Computed values

We ran HSE06 on r²SCAN+rVV10 geometries on the rutile phase of TiO2 ((110) film at +0.5% biaxial strain, space group Imma) (remark: not checked against measurements; its symmetry isn't settled) and found that its calculated VBM–CBM gap is 3.41 eV.

We ran PBEsol on cubic zinc-blende AlN with 4.17% of the cations substituted by Mg and 4.17% by Hf (stress-free, one quasi-random Al44Mg2Hf2N48 cell) (remark: the same calculation in HSE06 missed its lab check) and found that its calculated VBM–CBM gap (counting any defect levels) is 2.20 eV.

We ran HSE06 on r²SCAN+rVV10 geometries on O-deficient, Lu-doped monoclinic ZrO2 (P21/c), 6.25% of cation sites holding Lu and 1.56% of O sites empty for charge neutrality (stress-free, one quasi-random Zr30Lu2O63 cell) (remark: not checked against measurements) and found that its calculated VBM–CBM gap (counting any defect levels) is 5.03 eV.

We ran HSE06 on r²SCAN+rVV10 geometries on lanthanum-doped wurtzite Al0.67Sc0.33N (8.33% of cation sites) ((0001) film at +1% biaxial strain, one quasi-random Al28Sc16La4N48 cell) (remark: this method missed its lab check) and found that its calculated VBM–CBM gap (counting any defect levels) is 3.76 eV.

When polar orthorhombic ZrO2 with Ce substituting for 6.25% of the cations ((111) film at -2% biaxial strain, one quasi-random Zr30Ce2O64 cell, lowest unconstrained path found for polarization reversal in 32 formula units) is calculated with HSE06 on r²SCAN+rVV10 geometries, the calculated VBM–CBM gap (at the transition state) is 4.02 eV.

We ran HSE06 on r²SCAN+rVV10 geometries on rutile TiO2 codoped with 1 Al_Ti and 1 Ta_Ti per 8 f.u. (lowest arrangement found, (101) film clamped to the lattice of IrO2, space group P1) (remark: not checked against measurements; for one orientation of the dopants) and found that its calculated VBM–CBM gap is 3.61 eV.

When wurtzite-structure AlN with 6.25% cation-site occupancy by silicon and 2.08% charge-compensating metal-site vacancies (stress-free, one quasi-random Al44Si3N48 cell) is calculated with HSE06 (remark: this method missed its lab check), the calculated VBM–CBM gap (counting any defect levels) is 4.04 eV.

We ran rev-vdW-DF2 with spin-orbit coupling on a three-layer MoS2/WS2/WS2 vdW heterostack with MoS2 at the bottom and stacking order AbA-BaB-AcA (sites lettered from the bottom, anions in capitals, strained to a common lattice) (remark: not checked against measurements) and found that its calculated VBM–CBM gap is 1.03 eV.